DFT results

| formula | symmetry | case | functional | remark | result |
|---|---|---|---|---|---|
| β-Si₃N₄ | - | Ge_Si, net spin 1 μB at charge -1 and 0 μB at charge -2 | DD-r²SCAN | one charge is never the lowest (negative U); it has rearranged away from the named sites; such values missed their lab check | optical ionization energy (vertical) for electron detrapping from charge -2 4.31 eV; vertical emission energy for radiative hole capture at charge state -2 2.64 eV |
| monoclinic HfO₂ | - | Co_Hf, net spin 5 μB at charge 0 and 4 μB at charge -1 | HISS | the same atoms are lower as another defect; the host also self-traps holes; such values missed their lab check | optical ionization energy (vertical) for hole detrapping from charge 0 2.86 eV |
| InGaZnO4 | P2/m | W on In's site next to interstitial H, with its cations ordered, on the In site with 6 O neighbours at a mean 2.19 Å, net spin 1 μB at charge +3 and 2 μB at charge +2 | HSE06 | the pair isn't bound at some charges; such energies were too low in their lab check | optical ionization energy (vertical) for electron detrapping from charge +2 1.49 eV; vertical emission energy for radiative hole capture at charge state +2 1.53 eV |
| alpha-quartz SiO2 | P3221 | Os on Si's site, net spin 2 μB at charge -2 and 3 μB at charge -3 | HSE06 | a lower electronic state was found; an unsure charge correction; such energies were too low in their lab check | optical ionization energy (vertical) for electron detrapping from charge -3 2.06 eV; vertical emission energy for radiative hole capture at charge state -3 5.76 eV |
| monoclinic ZrO2 | P21/c | Re on Zr's site, net spin 1 μB at charge -2 and 0 μB at charge -3 | HISS | one charge is never the lowest (negative U); the spin is unsure; such values missed their lab check | optical ionization energy (vertical) for electron detrapping from charge -3 1.62 eV |
| beta-Ga₂O₃ | C2/m, no. 12 | Te_O, on the O site with 4 Ga neighbours at a mean 2.01 Å, net spin 0 μB at charge +6 and 1 μB at charge +5, in a metastable form at charge +5 | DD-r²SCAN | it has rearranged away from the named sites; the same atoms are lower as another defect; one charge is never the lowest (negative U); an unsure charge correction; such values missed their lab check | optical ionization energy (vertical) for electron detrapping from charge +5 5.06 eV |